Computed values

formula & symmetry & case & functional & remark & result \\
\hline
VHfGe & I4/mmm, No. 139 & (114) surface & r2SCAN meta-GGA & - & work function 3.99 eV \\
SnNiY & P-62m, No. 189 & - & the RPA on the bulk modulus (on r2SCAN's orbitals) & - & bulk modulus K calculated within the RPA 106 GPa \\
SnCu$_{4}$Sc & F-43m, No. 216 & - & r2SCAN meta-GGA & - & formation energy from the elements -0.20 eV atom⁻¹ \\
tetragonal BaO$_{2}$ & - & - & r2SCAN meta-GGA & - & G-modulus 40 GPa; modulus of elasticity in tension 102 GPa \\
ordered Hg$_{0.5}$Cd$_{0.5}$Se$_{0.5}$S$_{0.5}$ & Cc, No. 9 & - & HSE06 hybrid DFT & - & calculated E$_{gap}$ 0.89 eV \\
Cd$_{3}$AuSc$_{4}$ & P4/mmm, No. 123 & (214) surface & r2SCAN meta-GGA & perhaps lowered by a distortion & specific surface energy 1.30 J/m2 \\
Bi$_{2}$O$_{6}$S & C2/c, No. 15 & (10-1) surface & r2SCAN meta-GGA & - & valence band maximum below the vacuum level 6.13 eV \\
Tl3HoS3 & P21/m & (001) surface & r2SCAN+rVV10 & - & specific surface energy 0.19 J/m2 \\